Formula	Case	Theory	Remark	Result
octafluorocyclobutane adsorbed on fluorinated monoclinic HfO2(001), with 7.6 bridging F per nm²	intact molecule, surface coverage 0.95 nm^-2	r2SCAN+rVV10	not checked against measurements; one of several forms of this termination; the surface is metastable, as it has a lower form	adsorbate binding energy Eb (more negative = stronger binding) -0.64 eV
RuCp2 adsorbed on dried amorphous SiO2, with strained, exposed Si and 1.4 free OH per nm²	intact molecule, surface coverage 0.69 nm^-2	HSE06-D3//r2SCAN+rVV10	the same calculation in r2SCAN+rVV10 missed its lab check; one small patch, and a learned potential made the glass; the surface is metastable, as it has a lower form	adsorbate binding energy Eb (more negative = stronger binding) -0.87 eV
octafluorocyclobutane adsorbed on Si(100)-(2×1), with one Cl on each dimer atom	coverage 0.85 per nm², intact	ωB97M-V//r2SCAN+rVV10	not checked against measurements	adsorbate binding energy Eb (more negative = stronger binding) -0.25 eV
(CH₃)₂NNH₂ on NH/Rh(111) at a precoverage of 7.9 NH/nm²	A = 1.01 nm²	optB88-vdW//rev-vdW-DF2	the same calculation in rev-vdW-DF2 missed its lab check on clean surfaces	adsorption energy ΔE_ads (exothermic negative) -0.75 eV
SiH(NMe2)3 adsorbed on bare Ni(111)	intact molecule, surface coverage 1.20 nm^-2	vdW-DF2	the same calculation in r2SCAN+rVV10 missed its lab check; at best metastable, as a reacted form is lower in r2SCAN+rVV10	adsorbate binding energy Eb (more negative = stronger binding) -0.90 eV
atomic F adsorbed on AlN(0001), with three F for every four top Al atoms	coverage 1.00 per nm²	r2SCAN+rVV10	not checked against measurements; the slab has an unscreened polarization field; a bond of the surface opens	adsorbate binding energy Eb (more negative = stronger binding) -3.07 eV; adsorption energy E_ads, with ½ E(F₂) as the adsorbate reference -2.21 eV
atomic H adsorbed on fluorinated α-Al2O3(0001), with 15.3 bridging F per nm²	θ = 0.73 nm⁻²	rev-vdW-DF2//r2SCAN+rVV10	not checked against measurements	adsorbate binding energy Eb (more negative = stronger binding) -0.05 eV; adsorption energy E_ads, with ½ E(H₂) as the adsorbate reference 2.38 eV
Ru(101̄1) with adsorbed HN(CH₃)₂	-	r2SCAN+rVV10//rev-vdW-DF2	the same calculation in rev-vdW-DF2 missed its lab check	adsorption energy ΔE_ads (exothermic negative) -1.69 eV; ΔEf (vs. CH₄(g), NH₃(g), H₂(g)) 0.43 eV
HF on Mo(321) with 10.8 preadsorbed F atoms per nm²	A = 1.11 nm²	RPBE//rev-vdW-DF2	the same calculation in rev-vdW-DF2 missed its lab check on clean surfaces	adsorption energy ΔE_ads (exothermic negative) 0.01 eV
InCl₃ on an initially clean (010) face of NiSi, orthorhombic Pnma cell, shortest axis b	intact molecule, surface coverage 0.89 nm^-2	r2SCAN+rVV10	not checked against measurements; partly dissociated, with a bond stretched by over 18%; the thin slab distorts; counts from the monomer, though the vapour can be largely dimers; the surface is metastable, as it has a lower form; at best metastable, as a reacted form is lower in r2SCAN+rVV10	adsorbate binding energy Eb (more negative = stronger binding) -3.61 eV
Si2H6 adsorbed on Ir(111) precovered with 3.1 acac per nm²	1.61 nm² cell, acac: acetylacetonate	RPBE//rev-vdW-DF2	the same calculation in rev-vdW-DF2 missed its lab check on clean surfaces; it may split as it lands; the layer has a lower arrangement that the search missed; the search may have missed a lower arrangement of the layer	adsorption energy ΔE_ads (exothermic negative) 0.26 eV
Br₂ adsorbed on the (0001) face of β-Si₃N₄ carrying 6.0 × 10¹⁴ cm⁻² NH₂ and 6.0 × 10¹⁴ cm⁻² NH	intact molecule, surface coverage 0.67 nm^-2	r2SCAN+rVV10	not checked against measurements	adsorbate binding energy Eb (more negative = stronger binding) -0.90 eV
atomic H adsorbed on bare CoSi2(111), ending in a Si-Co-Si trilayer	θ = 0.91 nm⁻²	RPBE	not checked against measurements	adsorbate binding energy Eb (more negative = stronger binding) -2.64 eV; adsorption energy E_ads, with ½ E(H₂) as the adsorbate reference -0.35 eV
HfI₄/Cu(111), clean surface	intact molecule, surface coverage 1.14 nm^-2	rev-vdW-DF2	the same calculation in r2SCAN+rVV10 missed its lab check	adsorbate binding energy Eb (more negative = stronger binding) -2.21 eV
SiH4 adsorbed on GaN(10-10), with one NH2 on each top Ga and one H on each top N	coverage 1.01 per nm², intact	RPBE-D3//r2SCAN+rVV10	not checked against measurements	adsorbate binding energy Eb (more negative = stronger binding) -0.26 eV
AlMe2(OiPr) adsorbed on fluorinated monoclinic ZrO2(-111), with 18.0 F per nm²	coverage 0.75 per nm², intact	r2SCAN+rVV10	not checked against measurements; counts from the monomer, though the vapour can be largely dimers; the surface is metastable, as it has a lower form; a bond of the surface opens	adsorbate binding energy Eb (more negative = stronger binding) -2.13 eV
BF₃ adsorbed on the clean MgO(100) surface	intact molecule, surface coverage 0.71 nm^-2	HSE06-D3//r2SCAN+rVV10	not checked against measurements	adsorbate binding energy Eb (more negative = stronger binding) -2.29 eV
H2 adsorbed on bare Ge(100), with buckled dimers (p(2×2))	coverage 0.78 per nm², intact	r2SCAN+rVV10	this method missed its lab check	adsorbate binding energy Eb (more negative = stronger binding) -0.06 eV